Simulation summary

When a N interstitial (N_i) in α-alumina (charge +1, spin 1, about C1 symmetry, nucleus: Al with 6 O at 1.79 to 1.99 Å, 2.4 Å from the atom with the most spin) is calculated with DD-PBE0 on HSE06 geometries (remark: a lower, rearranged state exists; the ground state is unsure), the quadrupole coupling eQVzz/h of ²⁷Al is 5.35 MHz and the net spin on the atom (in its Voronoi cell) is 0.005 electrons. We ran r²SCAN on HSE06 geometries on an Al-on-N antisite (Al_N) in wurtzite aluminum nitride (space group P63mc, No. 186) (charge 0, spin 1, about C3v symmetry, nucleus: Al with 4 N at 1.87 to 1.90 Å, 4.88 Å from the atom with the most spin, mean of 6 alike) and found that its quadrupole coupling eQVzz/h of ²⁷Al is 2.66 MHz and its net spin on the atom (in its Voronoi cell) is 0.008 electrons.